DFT results

1. Mo adatom (single) on Mo(110), top layer Mo_3Ta in composition: GGA-PBEsol (remark: not checked against measurements; the added element's arrangement is assumed) ΔE_hop, easy direction 1.132 eV
2. CH2C(CH2)CHO* on Ru(10-11): r2SCAN+rVV10//rev-vdW-DF2 (remark: the same calculation in rev-vdW-DF2 missed its lab check) formation energy taking CH4(g), H2O(g) and H2(g) as reference states 2.72 eV
3. pristine NiSi(010) in the Pnma setting with b as the smallest lattice parameter, C atom (bonded to 2 C and O, and to Ni of the surface) of intact adsorbed hexafluoroacetylacetone (enol), adsorbed at an areal density of 0.89/nm²: RPBE ΔSCF on r2SCAN+rVV10 geometries (remark: not checked against measurements; the thin slab distorts; the surface is metastable, as it has a lower form) core-level C 1s binding-energy shift (relative to C bonded to O and 2 C in gaseous Hhfac, 1.23, 1.43 and 1.54 Å from its heavy neighbours, after adding the adsorbate-free surface's work function) -3.44 eV
4. amorphous In-Ga oxide (In:Ga = 1:2), Ga atom (bonded to 4 O at 1.85 to 1.86 Å), defect-free, quenched sample 1: r2SCAN with semicore states (remark: such values missed their lab check; a learned potential made the glass; the sign means little, as η is near 1) C_Q (e²qQ/h) of ⁷¹Ga -15.0 MHz
5. β-Si3N4(0001) with 6.0 NH2 and 6.0 NH per nm², intact adsorbed InMe3, coverage 0.67 per nm²: r2SCAN on r2SCAN+rVV10 geometries E_vac(with adsorbate) − E_vac(without adsorbate) 0.84 eV
6. wurtzite InN in P63mc, interstitial W: HSE06 + a hydrogenic model with r2SCAN's band mass (remark: an unsure finite-size correction; a lower state may be missing; spin-orbit coupling matters here, and is left out; a less sure level; less sure for a partly filled d or f shell; this method missed its lab check) double donor level (2+/+) above E_v 0.66 eV, double donor level (2+/+) below E_c 0.02 eV, donor level (+/0) above E_v 0.68 eV, donor level (+/0) below E_c 0.00 eV
7. the gas-phase dissociative electron attachment e⁻ + dmp → (CH3)2NCH2CH2CH⁻ + H, parent molecule: 3-dimethylaminopropyl radical: r2SCAN-D4//ωB97X-D3(BJ) (remark: not checked against measurements) thermodynamic threshold energy at 0 K 3.94 eV
8. surface reaction TiF(ads) → Ti(ads) + F(ads) on Si-terminated C49-phase TiSi2(021) (a < c < b setting): rev-vdW-DF2 (remark: this method puts whole depositions too far uphill) surface reaction energy ΔE, each adsorbate in its own cell 0.89 eV
9. reaction CCHC* → CHC* + C* on Rh(111) precovered with 4.0 CO per nm², surface cell area 1.01 nm²: harmonic transition-state theory on RPBE//rev-vdW-DF2 log10(k_1/s⁻¹), forward step, T = 200 °C -0.2, log10(k_1/s⁻¹), forward step, T = 300 °C 2.2, log10(k_1/s⁻¹), forward step, T = 400 °C 4.0, base-10 logarithm of the per-site reverse rate constant in s⁻¹ at 300 °C and unit coverages 4.3
10. pristine TiN(100), bis(ethylbenzene)molybdenum adsorbed on a full inhibitor layer of trimethoxy(propyl)silane (bound by Si(nPr)(OMe)3 → SiC5H13O2* + CH3O*; 1.7 per nm²), 1.78 nm² supercell: r2SCAN+rVV10 (remark: not checked against measurements) molecular E_ads, negative for exothermic adsorption -0.63 eV
11. gas-phase dissociation AcOnBu⁺ (rearranged) → CH3C(O)OCH2 + nPr⁺ (rearranged), parent molecule: butyl acetate: ωB97M-V//ωB97X-D3(BJ) (remark: not checked against measurements; a structure keeps a stray imaginary mode) dissociation energy at 0 K 1.94 eV
12. amorphous indium gallium zinc oxide with an atomic ratio of In:Ga:Zn = 3:1:1, H atom (neighbours In at 1.91 Å (which has 5 O), In at 1.98 Å (5 O), In at 2.38 Å (5 O); nearest O at 2.73 and 2.79 Å) at an O vacancy holding one H (charge +1; as H on metal; the missing O was bonded to 3 In; nearest metals In at 2.0 Å, In at 2.1 Å, In at 2.2 Å, In at 3.2 Å and Ga at 3.6 Å): LAK on r2SCAN geometries (remark: such values missed their lab check, which had only other elements; a learned potential made the glass) quadrupolar coupling C_Q(²H) 0.047 MHz, asymmetry parameter of the nuclear quadrupole interaction 0.68
13. amorphous InGaZnO4 (cooled at 270 K/ps), Zn atom (bonded to 4 O; 3.60 Å from the defect) at interstitial H (charge -1; as a hydroxyl; nearest metals In at 2.5 Å, In at 2.5 Å, In at 2.8 Å, Zn at 2.8 Å and In at 3.0 Å): r²SCAN (remark: such values missed their lab check; a learned potential made the glass; metals trap two of the electrons, and in HSE06 such forms are almost never as stable as charge +1) C_Q (e²qQ/h) of ⁶⁷Zn 21.4 MHz, asymmetry parameter of the nuclear quadrupole interaction 0.38
14. a-HfO2 (6.7 OH/nm²) after the reaction O-H* + Ru(EtCp)2 → O-Ru(EtCp)* + EtCpH, reaction Ru(EtCp)* + H2 → RuH(EtCp)* + H* (with that H on an atom that held the fragment), 1.19 nm² supercell: r2SCAN+rVV10 (remark: one patch of a glass that a learned potential made; the reference surface relaxed to a lower form) H–O bond length of the newly formed bond in the product 1.03 angstrom, Ru–H bond length of the newly formed bond in the product 1.69 angstrom
15. SiGe (F-43m) with P on 0.926% of the Ge sites (2.2×10²⁰ cm⁻³), ordered alloy, periodic array of neutral dopants, at the undoped r2SCAN lattice, no spin-orbit coupling: r²SCAN (remark: not checked against measurements) valence-band shift ΔE_v relative to the undoped crystal, aligned at the host cores -0.017 eV, unfolded spectral weight of the valence band maximum 99 %, P character of the VBM 0.3 %, ΔE_C on doping (host-core aligned) -0.027 eV, remaining spectral weight at the bottom of the conduction band 98 %, phosphorus character of the conduction band edge 1.4 %
16. H/Si(100)-(2×1) at one H per dimer atom, MoO2Cl2 adsorbed on a full inhibitor layer of butylphosphonic acid (bound by BuPO3H2 + H* → PC4H10O3* + H2; 5.1 per nm²), 1.18 nm² supercell: rev-vdW-DF2//r2SCAN+rVV10 (remark: not checked against measurements) molecular E_ads, negative for exothermic adsorption -0.28 eV
17. GaAs, O interstitial, BTE-RTA, T = 300 K, q = -2, n_def = 1e20 cm⁻³, carrier-phonon scattering not included: PBEsol (partly with r2SCAN force constants) + T-matrix and Boltzmann transport (remark: the same calculation in r2SCAN missed its lab check on dopants that give free carriers; the defect's scattering is probably a little low) phonon frequency at 50% thermal conductivity accumulation 1.2 THz, phonon mean free path Λ corresponding to a normalized cumulative thermal conductivity of 50% 300 nm
18. CoAs2 in Pnnm, r2SCAN structure, axes c < a < b: LAK + Boltzmann transport with a constant mean free path (remark: not checked against measurements) orbital magnetoresistance with the field perpendicular to the current (three-axis average, field × mean free path = 100 T nm) 0.26 %, orbital magnetoresistance with the field perpendicular to the current (three-axis average, field × mean free path = 1000 T nm) 14 %, longitudinal orbital magnetoresistance Δρ/ρ at Bℓ = 100 T nm, averaged over three axes 0.18 %, longitudinal orbital magnetoresistance Δρ/ρ at Bℓ = 1000 T nm, averaged over three axes 11 %
19. gas-phase negative ion formation via e⁻ + RhOF → RhO⁻ + F: ωB97M-V//ωB97X-D3(BJ) (remark: not checked against measurements; unsure, as CCSD(T) disagrees) thermodynamic threshold energy at 0 K 2.92 eV
20. Si-terminated hexagonal MoSi2(10-11) with one Mo atom 1.7 Å below the surface replaced by Hf: rev-vdW-DF2 Hf height above the topmost atoms of the clean surface -1.38 angstrom, off-center displacement of Hf 0.29 angstrom, distance from the hafnium atom to its nearest silicon neighbor 2.64 angstrom, distance from the hafnium atom to its nearest molybdenum neighbor 3.18 angstrom, net Bader charge of Hf 1.26 e, largest shift in a host atom's position 0.26 angstrom
21. Ir_i in a-SiCN:H ([H] = 39 at.%), charge state +2, ground-state site in each structural model, averaged over models: r²SCAN (remark: this method missed its lab check; the glass is a bond-switching model) d_min(Ir–X), X = any neighbouring atom 1.58 angstrom
22. cation-codoped polar orthorhombic ZrO2 containing In (3.12% of cation sites) and Nb (3.12% of cation sites), unstressed, disorder represented by a single Zr30InNbO64 quasirandom cell: r2SCAN+rVV10 CN_eff(O) 3.4, d_mean(O), bond length 2.141 angstrom
23. GaN, substitutional Ir impurity at the Ga site, direction-averaged, q = +2, n_def = 1e20 cm⁻³, carrier-phonon scattering not included: r2SCAN + T-matrix and Boltzmann transport (remark: this method missed its lab check on dopants that give free carriers; the defect's scattering is probably a little low) lattice thermal conductivity at room temperature with a boundary scattering length of 20 nm 15.2 W m⁻¹ K⁻¹, lattice thermal conductivity at room temperature with a boundary scattering length of 100 nm 29.8 W m⁻¹ K⁻¹, lattice thermal conductivity at room temperature with a boundary scattering length of 1000 nm 48.3 W m⁻¹ K⁻¹
24. Co/Ta(110) (single adatom, 1.5% biaxial compression): transition-state theory on RPBE with r2SCAN+rVV10's prefactor (remark: not checked against measurements; functionals disagree on its spin) surface-diffusion hop rate per path, lowest-barrier direction, 25 °C 10000 s⁻¹, surface-diffusion hop rate per path, lowest-barrier direction, 100 °C 490000 s⁻¹, surface-diffusion hop rate per path, lowest-barrier direction, 250 °C 4.1e+07 s⁻¹, surface-diffusion hop rate per path, lowest-barrier direction, 400 °C 4.7e+08 s⁻¹